Simulation summary

compound  system  method  remark  result
gaseous OsO3F2  name: difluorotrioxoosmium  CCSD(T)//ωB97X-D3(BJ)  not checked against measurements; spin-contaminated  first adiabatic ionization energy 12.47 eV; EA_adiab 3.76 eV
gaseous BCl2(hmds)  name: (bis(trimethylsilyl)amino)dichloroborane  PBE0-D3(BJ)//ωB97X-D3(BJ)  not checked against measurements  first adiabatic ionization energy 8.29 eV
gaseous TeCl(NEt2)  name: chloro(diethylamido)tellurium  B2GP-PLYP-D3(BJ)//ωB97X-D3(BJ)  not checked against measurements; the ion is at best metastable  first adiabatic ionization energy 7.60 eV
gaseous PCl(hmds)  name: (bis(trimethylsilyl)amido)chlorophosphorus  ωB97M-V//ωB97X-D3(BJ)  not checked against measurements  first adiabatic ionization energy 6.31 eV
gaseous Rh(vtms)  name: (vinyltrimethylsilane)rhodium  ωB97M-V//ωB97X-D3(BJ)  not checked against measurements  adiabatic IP (cation undergoes rearrangement) 6.42 eV
gaseous La(OiPr)2  name: diisopropoxolanthanum  ωB97M-V//ωB97X-D3(BJ)  not checked against measurements  first adiabatic ionization energy 4.64 eV
gaseous ZrF4(CO)  name: carbonyltetrafluorozirconium  CCSD(T)//ωB97X-D3(BJ)  not checked against measurements; DFT may falsely share the charge between the ion's pieces  adiabatic IP (cation fragments into a weakly bound complex) 12.34 eV